BaPtSn3 (I4mm) / r2SCAN meta-GGA / principal component of the electric field gradient at the barium site 2.13 ×10²¹ V/m² / Ba-site field-gradient asymmetry parameter 0.00 / magnitude of e²qQ/h at the Ba site 12.2 MHz / highest ν_NQR(Ba) 6.08 MHz
Ba12IrPd6 (R-3) / r2SCAN meta-GGA / principal component of the electric field gradient at the palladium site 4.76 ×10²¹ V/m² / Pd-site field-gradient asymmetry parameter 0.70 / magnitude of e²qQ/h at the Pd site 76.0 MHz / highest ν_NQR(Pd) 21.1 MHz
Sc3WRu4 (R-3m) / r2SCAN meta-GGA / principal component of the electric field gradient at the tungsten site -3.58 ×10²¹ V/m² / W-site field-gradient asymmetry parameter 0.00
NiFeIrO6 (P-31c) / r2SCAN+U / principal component of the electric field gradient at the nickel site 0.53 ×10²¹ V/m² / Ni-site field-gradient asymmetry parameter 0.00 / magnitude of e²qQ/h at the Ni site 2.09 MHz / highest ν_NQR(Ni) 1.05 MHz / principal component of the electric field gradient at the iron site 0.83 ×10²¹ V/m² / Fe-site field-gradient asymmetry parameter 0.00